DFT results

Task: estimate the DFT-PBEsol result for the (11-20) surface of BaCa2Zn2Ga2 (R-3m) (11.4 Å film).
Answer: density of states within about 0.2 eV of the Fermi level 0.613 states/eV per atom

Task: estimate the DFT-HSE06 result for the (10-11) surface of CoCu (R-3m) (8.5 Å film) (remark: doubtful: the cells may be in different spin or electronic states, so their differences needn't come from the stated change).
Answer: density of states within about 0.2 eV of the Fermi level 0.291 states/eV per atom and spin polarisation near the Fermi level -22.06 %

Task: estimate the DFT-HSE06 result for the RuCoCuAl(110) surface (F-43m) (6.1 Å film) (remark: doubtful: the cell's symmetry or starting geometry may have kept it from a lower structure).
Answer: density of states within about 0.2 eV of the Fermi level 0.239 states/eV per atom, spin polarisation near the Fermi level 10.06 % and largest spin moment on one atom 1.960 μB

Q: What does DFT-r2SCAN give for the HfCo6Zn5(010) surface (Cmmm) (6.1 Å film) (remark: doubtful: the cells may be in different spin or electronic states, so their differences needn't come from the stated change)?
A: The density of states within about 0.2 eV of the Fermi level is 0.742 states/eV per atom.